Calculated properties

| compound | system | theory | remark | defect level (0/-1) above E<sub>V</sub> of silicon [eV] |
|---|---|---|---|---|
| H_i in the interfacial region of HfSiO<sub>4</sub> on Si(001) | interface 1 (upper (001) face of Si, against HfSiO<sub>4</sub>), 3.7 Å deep in Si, 2 bonded Si neighbours when charged +1, 1 when charged -1 | TASK | one site in one model; one charge is only metastable; its depth differs with its charge; the same calculation in HSE06 missed its lab check | -0.20 |